First-principles data

Rh2PdGa in I4/mmm was studied in PBEsol, where its lowest optical phonon frequency at Γ (imaginary shown as negative) equals 122.4 cm^-1, its basal-plane resistivity due to electron-phonon scattering at 300 K equals 39.99 μΩ·cm, its ρ_ph(300 K) along c equals 50.68 μΩ·cm, its electron-phonon interaction constant lambda equals 0.690 and its electron MFP at 300 K equals 2.833 nm.